DFT results

Q: What does LC-ωPBE-D3(BJ)/SMD//B3LYP-D4 give for the NH$_{3}$-assisted aqueous-phase reaction Ge(GeH$_{3}$)$_{2}$(OH)-GeH$_{3}$ + H2O (Ge–Ge cleavage, Ge cluster model) (extra explicit waters: 3, etchant: 1 M, mechanism: associative) (remark: this method missed its lab check; the change with temperature is unreliable; ωB97M-V's barriers for Ge and SiGe are far above those from measured etch rates)?
A: The log₁₀(k$_{TST}$/s⁻¹) per bond (80 °C, [etchant] = 1 M) is -6.5.

Q: What does ωB97M-V/C-PCM//B3LYP-D4 give for the aqueous-phase hydrolysis of the Ge-O linkage by water in the Ge(OH)$_{3}$-OGe(OH)$_{3}$ cluster representing GeO$_{2}$ (in water alone, 1 additional explicit solvent water, associative mechanism) (remark: this method missed its lab check; the change with temperature is unreliable)?
A: The common logarithm of the transition-state theory (TST) rate per bond per second in pure water at 80 °C is 1.1 and the common logarithm of the transition-state theory (TST) rate per bond per second in pure water at 160 °C is 1.7.

Task: estimate the PBE0-D3(BJ)/SMD//B3LYP-D4 result for Si-N bond breaking by H2O at the Si(NH$_{2}$)$_{2}$-NH site of the silicon nitride ring model Si(NH$_{2}$)$_{2}$NH(SiH$_{2}$NH)$_{3}$ in water (in neat water with 3 additional explicit waters, associative route) (remark: this method missed its lab check; the change with temperature is unreliable; ωB97M-V's Si-N barriers are far below those from measured etch rates).
Answer: common logarithm of the transition-state theory (TST) rate per bond per second in pure water at 80 °C 0.0 and common logarithm of the transition-state theory (TST) rate per bond per second in pure water at 160 °C 0.7

Q: What does r²SCAN-D4/SMD//B3LYP-D4 give for H$_{3}$O⁺-assisted hydrolysis of In(OH)$_{2}$(H$_{2}$O)–AsH$_{2}$ (a cluster mimicking InAs) at the In–As bond in water (2 additional explicit water molecules, 1 M etchant, hydrolysis) (remark: this method missed its lab check; the change with temperature is unreliable; the metal has fewer neighbors than in many solids, so may react far more easily than its film; the metal may hold too few waters; ωB97M-V's barriers on metals are below measured ones)?
A: The log₁₀(k$_{TST}$/s⁻¹) per bond (80 °C, [etchant] = 1 M) is -0.7 and the log₁₀(k$_{TST}$/s⁻¹) per bond (160 °C, [etchant] = 1 M) is 1.6.